Compound  Space group  Theory  Remark  Result
tetragonal Ga₂TeS  P4/mmm, #123  r²SCAN  -  lowest zone-center optical phonon frequency (negative if imaginary) -141.9 1/cm
tetragonal Rb₂NiH₄  I4/mmm, #139  DFT-LDA  doubtful: it includes the strain energy of another functional's geometry  formation energy per atom -0.27 eV atom⁻¹